{"compound": "hydroxyl-covered monoclinic HfO2(-111) with OH densities of 2.3 nm⁻² (terminal) and 2.3 nm⁻² (bridging)", "system": "Hf atom (in C6H17HfN2O; bonded to 2 N and O, and to 2 O of the surface) of the adsorbed product of the step O-Hf(NEtMe)3* + H2O → O-Hf(NEtMe)2(OH)* + HNEtMe (earlier: Hf(NEtMe)4 binds at O-H and loses NEtMe as HNEtMe), coverage 0.76 × 10¹⁴ cm⁻²", "method": "PBEsol ΔSCF on r2SCAN+rVV10 geometries", "remark": "its lab check passed, but had no case like this; the product may have lower forms; less sure for a transition metal in a compound", "Hf 4f7/2 binding energy shift relative to the substrate peak [eV]": -0.48}